Computed values

Formula, System, Functional, Remark, ¹¹⁵In quadrupolar coupling constant C_Q [MHz]
amorphous InGaZnO4 (cooled at 270 K/ps), "In atom (bonded to 5 O at 2.08 to 2.24 Å), defect-free, quenched sample 8", HSE06 on r²SCAN geometries, "such values missed their lab check, which had only other elements; a learned potential made the glass", 247